First-principles data

When MoCl5 adsorbed on a full inhibitor layer of benzenethiol (bound by PhSH → C6H5* + S* + ½ H2; 2.0 per nm²), less one molecule per cell, on bare Mo(110) (1.54 nm² cell, gas at 10 Pa) is calculated with transition-state theory on r²SCAN+rVV10 (remark: not checked against measurements; with estimated vibrations), the log₁₀ of the equilibrium fractional surface coverage of the undissociated molecule at 400 °C, reactions excluded is 0.0.
We ran transition-state theory on rev-vdW-DF2//r²SCAN+rVV10 on bis(cyclopentadienyl)dimethylhafnium adsorbed on a full inhibitor layer of trimethoxy(propyl)silane (bound by Si(nPr)(OMe)3 + H* → SiC5H13O2* + CH4O; 2.5 per nm²), less one molecule per cell, on a-HfO2 with an OH site density of 6.7 sites/nm² (lateral cell area 1.19 nm², under 10 Pa of gas) (remark: not checked against measurements; one patch of a glass that a learned potential made; with estimated vibrations) and found that its log₁₀ of the equilibrium fractional surface coverage of the undissociated molecule at 250 °C, reactions excluded is -6.0.
We ran transition-state theory on r²SCAN+rVV10 on dicarbonyl(cyclopentadienyl)cobalt adsorbed on a full inhibitor layer of aniline (bound by aniline → C6H6N* + ½ H2; 1.9 per nm²), less one molecule per cell, on bare Ru(0001) (1.57 nm² cell, gas at 10 Pa) (remark: not checked against measurements; with estimated vibrations) and found that its log₁₀ of the equilibrium fractional surface coverage of the undissociated molecule at 250 °C, reactions excluded is 0.0.
When HfCl4 adsorbed on a full inhibitor layer of butanethiol (bound by BuSH + OH* → C4H9S* + H2O; 2.7 per nm²) on a-TiO2 with an OH site density of 4.1 sites/nm² (lateral cell area 1.46 nm², under 10 Pa of gas) is calculated with transition-state theory on HSE06-D3(BJ)//r²SCAN+rVV10 (remark: not checked against measurements; one patch of a glass that a learned potential made; with estimated vibrations), the log₁₀ of the equilibrium fractional surface coverage of the undissociated molecule at 250 °C, reactions excluded is 0.0.
When hexamethyldisilazane adsorbed on bare TiN(100) slab (lateral cell area 1.16 nm², under 10 Pa of gas) is calculated with transition-state theory on optB88-vdW//r²SCAN+rVV10 (remark: not checked against measurements), the log₁₀ of the equilibrium fractional surface coverage of the undissociated molecule at 250 °C, reactions excluded is -5.7.
When (cyclopentadienyl)tris(dimethylamido)hafnium adsorbed on a full inhibitor layer of acetic acid (bound by AcOH → C2H3O2* + ½ H2; 7.4 per nm²), less one molecule per cell, on pristine W(110) (lateral cell area 1.48 nm², under 10 Pa of gas) is calculated with transition-state theory on rev-vdW-DF2//r²SCAN+rVV10 (remark: not checked against measurements; with estimated vibrations), the log₁₀ of the equilibrium fractional surface coverage of the undissociated molecule at 250 °C, reactions excluded is -12.1.
We ran transition-state theory on optB88-vdW//r²SCAN+rVV10 on tetrakis(dimethylamido)hafnium adsorbed on a full inhibitor layer of butylphosphonic acid (bound by BuPO3H2 + OH* → PC4H10O3* + H2O; 4.7 per nm²), less one molecule per cell, on a-Ta2O5 with an OH site density of 4.7 sites/nm² (lateral cell area 1.27 nm², under 10 Pa of gas) (remark: not checked against measurements; one patch of a glass that a learned potential made; the reference layer relaxed to a lower form; the slab has a lower form; with estimated vibrations) and found that its log₁₀ of the equilibrium fractional surface coverage of the undissociated molecule at 250 °C, reactions excluded is -4.6.
When tetrakis(dimethylamido)hafnium adsorbed on a full inhibitor layer of benzotriazole (bound by benzotriazole + OH* → C6H4N3* + H2O; 2.1 per nm²), less one molecule per cell, on a-SiO2 with an OH site density of 4.1 sites/nm² (lateral cell area 1.45 nm², under 10 Pa of gas) is calculated with transition-state theory on optB88-vdW//r²SCAN+rVV10 (remark: not checked against measurements; one patch of a glass that a learned potential made; the reference layer relaxed to a lower form; the slab has a lower form; with estimated vibrations), the log₁₀ of the equilibrium fractional surface coverage of the undissociated molecule at 250 °C, reactions excluded is -6.2.